perovskite-structured LaScO₃, film orientation: (001), biaxial strain: +3%, SG: P21/m, axes: pseudocubic, a ≤ b; PBEsol on r2SCAN+rVV10 geometries (remark: this method missed its lab check); optical permittivity along a: 4.95; optical permittivity along b: 5.11; optical permittivity along c: 5.12